Calculated properties

Calculations on GaP (F-43m) with Mg on 1.56% of the Ga sites (3.9×10²⁰ cm⁻³) (periodic array of neutral dopants, at the undoped r2SCAN lattice, no spin-orbit coupling) with LAK on r²SCAN geometries (remark: the same calculation in HSE06 missed its lab check) yield an optical effective mass of the valence-band holes of 0.503 m₀ and an ωp (unscreened) of 1.03 eV.

Calculations on BAs (F-43m) with C on 6.25% of the As sites (2.3×10²¹ cm⁻³) (periodic array of neutral dopants, at the undoped r2SCAN lattice, no spin-orbit coupling) with LAK on r²SCAN geometries (remark: the same calculation in HSE06 missed its lab check) yield an optical effective mass of the valence-band holes of 0.397 m₀ and an ωp (unscreened) of 2.81 eV.

With LAK on r²SCAN geometries, we obtain for P-site-doped GaP (F-43m) with 7.7×10²⁰ Ge atoms per cm³ (3.12% of that sublattice) (neutral dopants in a periodic supercell, undoped r2SCAN lattice parameters, without SOC) (remark: the same calculation in HSE06 missed its lab check; the mass is rough, as the band is strongly mixed) an optical effective mass of the valence-band holes of 0.496 m₀ and an ωp (unscreened) of 1.46 eV.

Calculations on Si-substituted BP (F-43m, P-site dopant fraction 6.25%, dopant concentration 2.7×10²¹ cm⁻³) (neutral dopants in a periodic supercell, undoped r2SCAN lattice parameters, without SOC) with HSE06 on r²SCAN geometries (remark: this method missed its lab check) yield an optical effective mass of the valence-band holes of 0.445 m₀ and an ωp (unscreened) of 2.88 eV.

Calculations on AlSb (F-43m) with C on 6.25% of the Sb sites (1.1×10²¹ cm⁻³) (periodic array of neutral dopants, at the undoped r2SCAN+rVV10 lattice, no spin-orbit coupling) with LAK on r²SCAN geometries (remark: the same calculation in HSE06 missed its lab check) yield an optical effective mass of the valence-band holes of 0.453 m₀ and an ωp (unscreened) of 1.80 eV.

With r2SCAN, we obtain for BAs (F-43m) with Zn on 1.56% of the B sites (5.7×10²⁰ cm⁻³) (periodic array of neutral dopants, at the undoped r2SCAN lattice, no spin-orbit coupling) (remark: the same calculation in HSE06 missed its lab check) an optical effective mass of the valence-band holes of 0.362 m₀ and an ωp (unscreened) of 1.47 eV.

Calculations on Ge-substituted GaP (F-43m, P-site dopant fraction 6.25%, dopant concentration 1.5×10²¹ cm⁻³) (neutral dopants in a periodic supercell, undoped r2SCAN lattice parameters, without SOC) with r2SCAN (remark: the same calculation in HSE06 missed its lab check; the mass is rough, as the band is strongly mixed) yield an optical effective mass of the valence-band holes of 0.471 m₀ and an ωp (unscreened) of 2.13 eV.

Calculations on Si3Ge (P-4m2) with a substitutional Tl concentration of 3.8×10²⁰/cm³ (3.12% of Ge lattice sites) (chemically ordered alloy, periodic neutral impurities, r2SCAN lattice of the undoped host, spin-orbit coupling neglected) with HSE06 on r²SCAN geometries (remark: this method missed its lab check; the mass is rough, as the band is strongly mixed) yield an optical effective mass of the valence-band holes of 0.360 m₀ and an ωp (unscreened) of 1.20 eV.

With LAK on r²SCAN geometries, we obtain for Te-site-doped CdTe (F-43m) with 4.5×10²⁰ Sb atoms per cm³ (3.12% of that sublattice) (ordered neutral dopants, r2SCAN+rVV10 lattice parameters of the pristine host, spin-orbit coupling neglected) (remark: the same calculation in HSE06 missed its lab check; the mass is rough, as the band is strongly mixed) an optical effective mass of the valence-band holes of 0.629 m₀ and an ωp (unscreened) of 0.995 eV.

Calculations on InAlP2 (P-4m2) with a substitutional Be concentration of 3.4×10²⁰/cm³ (3.12% of In lattice sites) (chemically ordered alloy, periodic neutral impurities, r2SCAN lattice of the undoped host, spin-orbit coupling neglected) with LAK on r²SCAN geometries (remark: the same calculation in HSE06 missed its lab check) yield an optical effective mass of the valence-band holes of 0.644 m₀ and an ωp (unscreened) of 0.854 eV.